Simulation summary

According to HISS, Zr₂MoAu (Fm3̄m) (ε_biax = +2% in the (001) plane) has a volume of 19.3 Å³ per atom.